Calculated properties

rock-salt EuS in Fm-3m | r²SCAN+D3 | net moment 3.50 μB/atom; vs measured: saturation moment per atom = 3.5 μB (fcc)
CaMgNiH₄ in P2₁3, #198 | r²SCAN+rVV10 | net moment 0.00 μB/atom
Y₂PtI₂ in P3̄m1, #164 | PBE | net moment 0.00 μB/atom
NaEuHf₂O₆ in Cmmm, #65 | r2SCAN | net moment 0.60 μB/atom